{"compound": "orthorhombic AlGa3PAs3", "space_group": "Pmm2, No. 25", "method": "r²SCAN+rVV10", "remark": "doubtful: it includes the strain energy of another functional's geometry", "formation energy [eV per atom]": -0.50}
{"compound": "rhombohedral La2BCl", "space_group": "R-3m, No. 166", "method": "MACE-MPA-0 (machine-learned potential)", "formation energy [eV per atom]": -0.94}
{"compound": "tetragonal GaV4Si", "space_group": "P4/mmm, No. 123", "method": "r2SCAN", "formation energy [eV per atom]": -0.36}
{"compound": "tetragonal PbZnCuAgTe4", "space_group": "I-4, No. 82", "method": "HSE06", "remark": "doubtful: it includes the strain energy of another functional's geometry", "formation energy [eV per atom]": -0.27}
{"compound": "monoclinic Pb2CaBrCl5", "space_group": "Cm, No. 8", "method": "r²SCAN+rVV10", "formation energy [eV per atom]": -1.84}
{"compound": "hexagonal Rh2Cr", "space_group": "P6_3/mmc, No. 194", "method": "vdW-DF2", "formation energy [eV per atom]": -0.06}
{"compound": "tetragonal AlPd3", "space_group": "P4/mbm, No. 127", "method": "HSE06", "remark": "doubtful: it includes the strain energy of another functional's geometry", "formation energy [eV per atom]": -0.80}
{"compound": "tetragonal NiMo2Ti3", "space_group": "P4/mmm, No. 123", "method": "PBEsol", "formation energy [eV per atom]": -0.21}